DFT results

## tetragonal Bi2O2Se(101)/rhombohedral YOF(0001) interface
r2SCAN+rVV10 results
work of separation: 0.265 J/m²
shortest distance across: 2.78 Å
interface dipole: 0.132 eV